DFT results

formula, system, method, remark, isotropic HFCC for ¹³C [MHz], b(¹³C) (where A∥ = a + 2b) [MHz], spin density integrated over the atom's Voronoi cell [electrons]
4H-carborundum, "Mn atom occupying a Si lattice site (MnSi), 4H polytype, charge 0, spin 3/2, on the hexagonal site of Si, about C3v symmetry, nucleus: C with 4 Si at 1.87 to 1.89 Å, 4.76 Å from the atom with the most spin, mean of 3 alike", DD-PBE0 on HSE06 geometries, may be spin-contaminated, 2.00, 0.33, 0.006